zinc silicon nitride in R3m, neutral missing Zn atom (v(Zn)), 28-atom host supercell, chemical potentials taken from the elemental phases by PBEsol -> E_f 3.60 eV